First-principles data

When SrMn2Sb2 in P-3m1 is calculated with PBEsol (remark: not the ground state; doubtful), the largest local magnetic moment (spin contribution) is 3.273 μB. We ran r2SCAN on Ag2RuBr6 in R-3 and found that its largest local magnetic moment (spin contribution) is 1.147 μB.